Within DFT (LDA), NaBaAgSnTe3S (space group P1) (remark: doubtful: it includes the strain energy of another functional's geometry) is found to have an energy of mixing from NaBaAgSnS4 and NaBaAgSnTe4 in the I-4 structure of 11.19 meV/atom. NaBaAgSnTeS3 (space group P1) was studied in DFT-PBEsol (remark: doubtful: the cell and its end members may not have kept one structure), where its energy of mixing from NaBaAgSnS4 and NaBaAgSnTe4 in the I-4 structure equals 16.16 meV/atom. Within DFT (LDA), NaBaAgSnTe2S2 (space group C2) (remark: doubtful: it includes the strain energy of another functional's geometry) is found to have an energy of mixing from NaBaAgSnS4 and NaBaAgSnTe4 in the I-4 structure of 22.12 meV/atom.